Computed values

formula  symmetry  case  method  relative change in volume ΔV/V_0 under 1% tensile strain [%]  relative change in volume ΔV/V_0 under 2.5% tensile strain [%]  relative change in volume ΔV/V_0 under 5% tensile strain [%]  relative change in volume ΔV/V_0 under 7.5% tensile strain [%]  relative change in volume ΔV/V_0 under 10% tensile strain [%]  relative change in volume ΔV/V_0 under 12.5% tensile strain [%]
NbAl3 (niobium trialuminide)  I4/mmm  D022 structure, under a constant hydrostatic pressure of 8 GPa, in tension along [100], other stresses relaxed, stress and strain counted from the hydrostatic state  r2SCAN  0.5  1.3  2.6  4.1  5.5  6.9